First-principles data

Compound & Symmetry & Case & Functional & Ionization potential (IP) [eV] \\
\hline
Ag2ZnSnS4 & I-42m & (101) surface, ending in half a plane of Zn over S, from the bulk band edges & r2SCAN & 5.71 \\
CaMoF$_{6}$(0001) surface & R$\bar{3}$ & top layer Ca, then 3 F, from the bulk band edges & r2SCAN+U & 7.59 \\
CuC$_{2}$N$_{3}$(010) surface & Cmcm & top layer N, then 2 C, from the bulk band edges & HSE06 & 6.77 \\
BeCdSi$_{2}$As$_{4}$(110) surface & I$\bar{4}$ & top layer As, then BeSi, from the bulk band edges & HSE06 & 5.59 \\
monoclinic CoC$_{2}$O$_{4}$·2H$_{2}$O(20$\bar{1}$) surface & - & top layer CoC$_{2}$O$_{4}$, then 2 H, from the bulk band edges & r2SCAN+U+rVV10 & 5.97 \\
Ba$_{2}$CaWO$_{6}$(001) surface & I4/m & top layer O, then 2 Ba, from the bulk band edges & HSE06 & 5.26 \\
SrGe$_{2}$(101) surface & Pnma & top layer Ge, then 3 Ge, from the bulk band edges & HSE06 & 4.02 \\
SrCrF$_{4}$(101) surface & I4/mcm & top layer F, then Sr, from the bulk band edges & HSE06 & 4.64 \\
SrZr(BO$_{3}$)$_{2}$(01$\bar{1}$2) surface & R$\bar{3}$ & top layer O, then B, O, O and SrZr, from the bulk band edges & HSE06 & 8.53 \\
Ag$_{2}$GeO$_{3}$(001) surface & P2$_{1}$2$_{1}$2$_{1}$ & top layer Ag, then O, from the bulk band edges & HSE06 & 7.08 \\
C$_{9}$H$_{10}$CeNO$_{12}$(010) surface & P$\bar{1}$ & top layer a half layer of H, then H, from the bulk band edges & r2SCAN+rVV10 & 4.25 \\
Ba6Y2Ti4O17 & P63/mmc & (10-10) surface, ending in Ba2O4 (out of Ba4Ti4O6) over 2 O, Ba2Ti4O2 (out of Ba4Ti4O6) and 8 O, from the bulk band edges & r2SCAN & 5.76 \\
chalcopyrite AgInSe2 & I-42d & (101) surface, ending in Ag over Se and Ag, from the bulk band edges & HSE06 & 5.85 \\
CaCo3(P2O7)2 & P21/c & (100) surface, ending in O (out of PO) over half a plane of Ca, P (out of PO) and O, from the bulk band edges & r2SCAN+U & 7.26 \\
barium monoferrite (BaFe2S4) & I4/m & (100) surface, ending in S over S and BaFe2, from the bulk band edges & r2SCAN & 5.93 \\
Gd$_{2}$WO$_{6}$(120) surface & P2$_{1}$2$_{1}$2$_{1}$ & top layer 2 O, then O, from the bulk band edges & HSE06 & 7.78 \\